DFT results

- Zr$_{6}$BiSb in Pm$\bar{3}$, silver substitutional on bismuth, site fraction 1/4: DFT-HSE06 density of states within about 0.4 eV of the Fermi level 0.973 states/eV per atom